Computed values

Formula & Symmetry & Theory & Resistivity ρ at 300 K [uOhm cm] \\
\hline
titanium molybdenum antimonide (TiMo$_2$Sb) & P4$_2$/mmc, No. 131 & DFT-PBEsol & 25.5 \\
Mg$_2$AlSn intermetallic & I4/mmm, No. 139 & DFT-PBEsol & 6.9 \\